Computed values

[VO(H3SiO4)(H2O)4]⁺(aq), distorted octahedral, doublet, ligand bound by 1 O, protonated at O ×3; ligand, in any protonation state: silicate by ωB97M-V/SMD//B3LYP-D4 with no outer waters -> Wiberg bond index (WBI) for V–O(ligand) 0.60, Wiberg bond order between V and the oxo ligand 2.08, minimum V–water Wiberg bond order 0.16, maximum V–OH₂ Wiberg bond index 0.34